{"compound": "cubic PuNi4Cd", "space_group": "F-43m, cubic", "method": "r2SCAN", "magnetic moment [μB per atom]": 0.1}
{"compound": "Cu2MnSiTe4", "space_group": "I-42m", "method": "r2SCAN+rVV10", "magnetic moment [μB per atom]": 0.0}
{"compound": "orthorhombic FePt5", "space_group": "Cmmm, orthorhombic", "method": "r2SCAN", "magnetic moment [μB per atom]": 0.9}
{"compound": "triclinic MnH2Br4", "space_group": "P-1, triclinic", "method": "r2SCAN+U+rVV10", "magnetic moment [μB per atom]": 0.0}
{"compound": "orthorhombic BaRh2Cu3", "space_group": "Cmcm, orthorhombic", "method": "r2SCAN", "magnetic moment [μB per atom]": 0.0}
{"compound": "triclinic CaFe2(SeO3)4", "space_group": "P1, triclinic", "method": "r2SCAN+U", "magnetic moment [μB per atom]": 0.0}
{"compound": "monoclinic Na3Sc2TcO6", "space_group": "C2/m, monoclinic", "method": "r2SCAN", "magnetic moment [μB per atom]": 0.0}
{"compound": "hexagonal cesium copper trichloride", "space_group": "P6122, hexagonal", "method": "r2SCAN+rVV10", "magnetic moment [μB per atom]": 0.0}